First-principles data

formula	symmetry	theory	min. optical phonon freq. at Γ (imag. as negative) [cm⁻¹]
Y4MoAl3	#139	PBEsol	32.58